compound  symmetry  theory  result
SrAg2SnSeS3  P1  r²SCAN+rVV10  r.m.s. amplitude of vibration of silver parallel to the a axis at 298 K 0.162 angstrom; r.m.s. amplitude of vibration of silver parallel to the b axis at 298 K 0.165 angstrom; rms vibrational amplitude of silver in the c direction at 298 K 0.169 angstrom; r.m.s. amplitude of vibration of strontium parallel to the a axis at 298 K 0.143 angstrom; r.m.s. amplitude of vibration of strontium parallel to the b axis at 298 K 0.142 angstrom; rms vibrational amplitude of strontium in the c direction at 298 K 0.130 angstrom
Ba₄Cu₂O₇  P2₁/c  DFT-r2SCAN  r.m.s. amplitude of vibration of oxygen parallel to the a axis at 298 K 0.090 angstrom; r.m.s. amplitude of vibration of oxygen parallel to the b axis at 298 K 0.098 angstrom; rms vibrational amplitude of oxygen in the c direction at 298 K 0.098 angstrom
BaLaAlO₄  P2₁2₁2₁  DFT-r2SCAN  r.m.s. amplitude of vibration of barium parallel to the a axis at 298 K 0.087 angstrom; r.m.s. amplitude of vibration of barium parallel to the b axis at 298 K 0.082 angstrom; rms vibrational amplitude of barium in the c direction at 298 K 0.085 angstrom; r.m.s. amplitude of vibration of lanthanum parallel to the a axis at 298 K 0.072 angstrom; r.m.s. amplitude of vibration of lanthanum parallel to the b axis at 298 K 0.070 angstrom; rms vibrational amplitude of lanthanum in the c direction at 298 K 0.070 angstrom
CuRhGeS₄  Imma  DFT-r2SCAN  r.m.s. amplitude of vibration of germanium parallel to the a axis at 298 K 0.074 angstrom; r.m.s. amplitude of vibration of germanium parallel to the b axis at 298 K 0.085 angstrom; rms vibrational amplitude of germanium in the c direction at 298 K 0.070 angstrom; r.m.s. amplitude of vibration of sulfur parallel to the a axis at 298 K 0.072 angstrom; r.m.s. amplitude of vibration of sulfur parallel to the b axis at 298 K 0.070 angstrom; rms vibrational amplitude of sulfur in the c direction at 298 K 0.069 angstrom
Ba₃Cu₂Zn₂As₄  P3̄m1  r²SCAN+rVV10  rms vibrational amplitude of barium in the c direction at 298 K 0.094 angstrom; u_rms of Ba perpendicular to c at 298 K 0.094 angstrom; rms vibrational amplitude of copper in the c direction at 298 K 0.102 angstrom; u_rms of Cu perpendicular to c at 298 K 0.098 angstrom; rms vibrational amplitude of zinc in the c direction at 298 K 0.103 angstrom; u_rms of Zn perpendicular to c at 298 K 0.109 angstrom
MgMnSbO₆  P3̄1c  r²SCAN+U  rms vibrational amplitude of magnesium in the c direction at 298 K 0.086 angstrom; u_rms of Mg perpendicular to c at 298 K 0.084 angstrom; rms vibrational amplitude of manganese in the c direction at 298 K 0.077 angstrom; u_rms of Mn perpendicular to c at 298 K 0.065 angstrom; rms vibrational amplitude of antimony in the c direction at 298 K 0.076 angstrom; u_rms of Sb perpendicular to c at 298 K 0.068 angstrom
SrMg₂(PO₄)₂  P3̄  DFT-r2SCAN  rms vibrational amplitude of oxygen in the c direction at 298 K 0.120 angstrom; u_rms of O perpendicular to c at 298 K 0.124 angstrom
tin(II) sulfate  Pnma  r²SCAN+rVV10  r.m.s. amplitude of vibration of tin parallel to the a axis at 298 K 0.131 angstrom; r.m.s. amplitude of vibration of tin parallel to the b axis at 298 K 0.131 angstrom; rms vibrational amplitude of tin in the c direction at 298 K 0.144 angstrom; r.m.s. amplitude of vibration of sulfur parallel to the a axis at 298 K 0.117 angstrom; r.m.s. amplitude of vibration of sulfur parallel to the b axis at 298 K 0.103 angstrom; rms vibrational amplitude of sulfur in the c direction at 298 K 0.116 angstrom
dysprosium ferrite orthoferrite  -  r²SCAN+U  r.m.s. amplitude of vibration of oxygen parallel to the a axis at 298 K 0.072 angstrom; r.m.s. amplitude of vibration of oxygen parallel to the b axis at 298 K 0.077 angstrom; rms vibrational amplitude of oxygen in the c direction at 298 K 0.074 angstrom
YCu₃(OH)₆Cl₃  P3̄m1  DFT-r2SCAN  rms vibrational amplitude of yttrium in the c direction at 298 K 0.126 angstrom; u_rms of Y perpendicular to c at 298 K 0.079 angstrom; rms vibrational amplitude of copper in the c direction at 298 K 0.124 angstrom; u_rms of Cu perpendicular to c at 298 K 0.088 angstrom; rms vibrational amplitude of oxygen in the c direction at 298 K 0.104 angstrom; u_rms of O perpendicular to c at 298 K 0.091 angstrom
MgZrNi₂Sb₂  I4̄2d  DFT-r2SCAN  rms vibrational amplitude of magnesium in the c direction at 298 K 0.087 angstrom; u_rms of Mg perpendicular to c at 298 K 0.091 angstrom; rms vibrational amplitude of zirconium in the c direction at 298 K 0.064 angstrom; u_rms of Zr perpendicular to c at 298 K 0.063 angstrom; rms vibrational amplitude of nickel in the c direction at 298 K 0.072 angstrom; u_rms of Ni perpendicular to c at 298 K 0.072 angstrom
tetragonal pentatungsten trisilicide  -  DFT-r2SCAN  rms vibrational amplitude of tungsten in the c direction at 298 K 0.056 angstrom; u_rms of W perpendicular to c at 298 K 0.053 angstrom; rms vibrational amplitude of silicon in the c direction at 298 K 0.076 angstrom; u_rms of Si perpendicular to c at 298 K 0.057 angstrom
Ca₂Zn₂P₃  C2/m  DFT-r2SCAN  r.m.s. amplitude of vibration of phosphorus parallel to the a axis at 298 K 0.085 angstrom; r.m.s. amplitude of vibration of phosphorus parallel to the b axis at 298 K 0.087 angstrom; rms vibrational amplitude of phosphorus in the c direction at 298 K 0.081 angstrom
Zr(AsO₄)F  C2/m  DFT-r2SCAN  r.m.s. amplitude of vibration of zirconium parallel to the a axis at 298 K 0.064 angstrom; r.m.s. amplitude of vibration of zirconium parallel to the b axis at 298 K 0.062 angstrom; rms vibrational amplitude of zirconium in the c direction at 298 K 0.069 angstrom; r.m.s. amplitude of vibration of arsenic parallel to the a axis at 298 K 0.061 angstrom; r.m.s. amplitude of vibration of arsenic parallel to the b axis at 298 K 0.067 angstrom; rms vibrational amplitude of arsenic in the c direction at 298 K 0.058 angstrom
Ca₃AsP  P2₁/c  r²SCAN+rVV10  r.m.s. amplitude of vibration of phosphorus parallel to the a axis at 298 K 0.096 angstrom; r.m.s. amplitude of vibration of phosphorus parallel to the b axis at 298 K 0.092 angstrom; rms vibrational amplitude of phosphorus in the c direction at 298 K 0.097 angstrom
Sr₃Ge₂P₄  P2₁/c  r²SCAN+rVV10  r.m.s. amplitude of vibration of strontium parallel to the a axis at 298 K 0.097 angstrom; r.m.s. amplitude of vibration of strontium parallel to the b axis at 298 K 0.096 angstrom; rms vibrational amplitude of strontium in the c direction at 298 K 0.097 angstrom; r.m.s. amplitude of vibration of germanium parallel to the a axis at 298 K 0.086 angstrom; r.m.s. amplitude of vibration of germanium parallel to the b axis at 298 K 0.082 angstrom; rms vibrational amplitude of germanium in the c direction at 298 K 0.082 angstrom